CaIn5O8 (space group F-43m), (100) face, terminated by half a plane of In, with 2 O beneath
functional: r²SCAN
outer atoms move out from slab middle (In): 0.05 Å

Ti3SiO (space group Cmcm), (010) face, terminated by half a plane of O, with Ti beneath
functional: r²SCAN
outer atoms move out from slab middle (O): -0.19 Å

antiperovskite Ni3CdN, (111) face, terminated by half a plane of N, with Ni3Cd beneath
functional: r²SCAN
outer atoms move out from slab middle (N): -0.49 Å

B20 PtAl, (110) face, Pt-terminated, with PtAl beneath
functional: r²SCAN
outer atoms move out from slab middle (Pt): -0.24 Å

B2S3 (space group P2_1/c), (100) face, B-terminated, with 2 S and B beneath
functional: r2SCAN+rVV10
outer atoms move out from slab middle (B): -0.07 Å

TiCrC2 (space group P6_3/mmc), (0001) face, terminated by half a plane of Cr, with C beneath
functional: r²SCAN
outer atoms move out from slab middle (Cr): -0.31 Å

HoRu2SiC (space group Cmcm), (001) surface, ending in half a plane of HoSi over Ru
functional: r²SCAN
outer atoms move out from slab middle (Ho): -0.32 Å
outer atoms move out from slab middle (Si): -0.26 Å

ScAg2 (space group I4/mmm), (110) face, ScAg2-terminated, with ScAg2 beneath
functional: r²SCAN
outer atoms move out from slab middle (Sc): 0.02 Å
outer atoms move out from slab middle (Ag): -0.07 Å

hcp Er, (0001) face, Er-terminated, with Er beneath
functional: r²SCAN
outer atoms move out from slab middle (Er): -0.06 Å

YCu4Au (space group F-43m), (110) surface, ending in half a plane of Cu over YCu2Au
functional: r²SCAN
outer atoms move out from slab middle (Cu): -0.17 Å

BaPdSn (space group P2_1/c), (010) face, BaSn-terminated, with Pd beneath
functional: r²SCAN
outer atoms move out from slab middle (Sn): -0.09 Å
outer atoms move out from slab middle (Ba): 0.03 Å

Hf4AlSi4 (space group C2/m), (001) face, terminated by half a plane of Al, with HfSi beneath
functional: r²SCAN
outer atoms move out from slab middle (Al): -0.15 Å

C2H5KN3O3PS2 (space group P-1), (010) surface, ending in H over HO
functional: r2SCAN+rVV10
outer atoms move out from slab middle (H): -0.23 Å

BaP8 (space group P-1), (010) face, P-terminated, with BaP2 beneath
functional: r²SCAN
outer atoms move out from slab middle (P): 0.16 Å

Mg2Rh (space group I4/mmm), (101) face, terminated by half a plane of Rh, with Mg beneath
functional: r²SCAN
outer atoms move out from slab middle (Rh): -0.38 Å

Ba2MnTeO6 (space group Fm-3m), (100) surface, ending in half a plane of Ba over O
functional: r2SCAN+U
outer atoms move out from slab middle (Ba): -0.25 Å